Task: estimate the r2SCAN+rVV10 result for C14H10N4O3 (P-1).
Answer: average QTAIM charge of C 0.22 e, average QTAIM charge of H 0.17 e, average QTAIM charge of O -0.75 e and average QTAIM charge of N -0.62 e

Q: What does r2SCAN+rVV10 give for La5CaSe6 (C2/m)?
A: The elastic tensor component C46 is 27.8 GPa.

Q: What does r2SCAN give for ZrPuLiS4 (Imma)?
A: The Pu 6d PDOS at EF (states/eV/Pu atom) is 0.006, the Pu 5f PDOS at EF (states/eV/Pu atom) is 0.27, the Zr 4d PDOS at EF (states/eV/Zr atom) is 0.019 and the S 3p PDOS at EF (states/eV/S atom) is 0.003.

Task: estimate the r2SCAN result for KUSiO6H (P21).
Answer: me* along b 13 m0